When ScPt2Pb in Fm-3m is calculated with r2SCAN, the crystallographic density D_x is 14.24 g cm⁻³, the cohesive energy (E_coh) is 5.27 eV/atom and the electronic density of states at the Fermi level N(E_F) is 0.466 per eV per atom. We ran r2SCAN+rVV10 on the (100) ZrSnO₃ surface in Amm2, no. 38 and found that its valence band maximum below the vacuum level is 5.96 eV. When the (211) Ag₂CdSiTe₄ surface in I4̄, no. 82 is calculated with r2SCAN+rVV10, the E_surf is 0.47 J m-2. We ran r2SCAN on the (11-20) surface of MgZr3Ni8 in R3m (no spin) and found that its E_surf is 2.19 J m-2. When TiW₁₇Se₃₆ in P6̄m2, no. 187 is calculated with r2SCAN+rVV10, the shear modulus μ is 36 GPa and the E-modulus is 89 GPa. When Pb2BrCl3 in C2/m is calculated with DD-r2SCANH with spin-orbit coupling, the calculated energy gap is 4.35 eV. When AgAuS₂ in C2/m, no. 12 is calculated with vdW-DF3-opt2, the magnetic moment per atom is 0.00 μ_B/atom. When Bi4Te3Se3 in R3m is calculated with HSE06+D3, the magnetic moment per atom is 0.00 μ_B/atom. When the (001) ordered Ta₀.₅Nb₀.₅S₂ surface in Pm, no. 6 is calculated with vdW-DF3-opt2, the E_surf is 0.21 J m-2. We ran r2SCAN on a neutral missing nitrogen atom (V_N) in Zr₄Pt₂N in Fd3̄m, no. 227 and found that its net magnetic moment of the vacancy supercell relative to the pristine supercell is 0.00 Bohr magnetons. We ran r2SCANh on AlTi15O32 in P-4m2 (remark: the magnetic order is undecided) and found that its magnetic moment per atom is 0.02 μ_B/atom. We ran the study of doping limits (r2SCAN+rVV10, against HSE06's band edges) on ScInTe₃ in R3m, no. 160 and found that its lowest Fermi level attainable by p-type doping, referenced to the VBM is -0.27 eV, its n-type Fermi-level pinning position below the conduction band edge is 0.26 eV and its minimum of the electron and hole doping limits is -0.27 eV. When BaCu₂Se₂ in Pnma, no. 62 is calculated with r2SCAN (remark: another defect is cheaper), the minimum swap energy ΔE_swap over pairs of unlike atoms is 3.46 eV. We ran r2SCAN on Re₂FeSn in F4̄3m, no. 216 and found that its ΔE_f is 0.45 eV/atom. We ran r2SCAN on CdZn7Se8 in F-43m and found that its ion-clamped dielectric constant (r²SCAN) is 6.45. When the (011̄2) Mg₂RhCu₃ surface in R3̄m, no. 166 is calculated with r2SCAN, the E_surf is 1.49 J m-2. When LuInO₃ in Pba2, no. 32 (NSP calculation) is calculated with HSE06, the ΔE_f is -2.64 eV/atom. When KNaGdNbO₅ in P4/nmm, no. 129 is calculated with r2SCAN, the crystallographic density D_x is 4.95 g cm⁻³, the signed distance to the hull of all other phases (positive above) is -7 meV/atom and the cohesive energy (E_coh) is 5.86 eV/atom. When SmCu₂Ge₂ in I4/mmm, no. 139 is calculated with r2SCAN, the shear modulus μ is 62 GPa and the E-modulus is 157 GPa. We ran r2SCAN+rVV10 on a neutral Sb vacancy in YSb3S6 in P21/m (remark: unsure) and found that its net magnetic moment of the vacancy supercell relative to the pristine supercell is 0.00 Bohr magnetons. When Sm₄Cu₅P₇ in I4̄2m, no. 121 is calculated with r2SCAN, the ΔE_f is -0.92 eV/atom. When Ag₄₀Sb₇BS₃₂ in Cm, no. 8 is calculated with r2SCANh, the calculated E_gap with SO coupling is 1.57 eV, the crystallographic density D_x is 6.07 g cm⁻³ and the signed distance to the hull of all other phases (positive above) is 12 meV/atom. We ran r2SCAN on Mg₃₆TcIr₁₇ in P4/mmm, no. 123 (NSP calculation) and found that its calculated energy gap is 0.00 eV. When ZrRhAs in F4̄3m, no. 216 is calculated with r2SCAN, the shear modulus μ is 64 GPa and the E-modulus is 169 GPa.